Computed values

[r²SCAN ΔSCF on r²SCAN+rVV10 geometries] bare (0001)-oriented ruthenium surface, surface Ru atom (bonded to 9 Ru, and to C and Al of the adsorbate; 0.1 Å above the adsorbate-free surface's top heavy atom; one of 2 alike) beside intact adsorbed AlEt3, adsorbed at an areal density of 0.99/nm² (remark: its lab check passed, but had no case like this; partly dissociated, with a bond stretched by over 18%): EB(Ru 3d5/2) (EF = 0, calibrated to one experimental line) = 279.74 eV, binding energy offset of the ruthenium 3d5/2 photoemission peak from the substrate's own peak = -0.26 eV, Ru 3d5/2 BE shift from the substrate line (initial-state part only) = -0.29 eV, Ru 3d5/2 final-state shift vs. the substrate line = 0.03 eV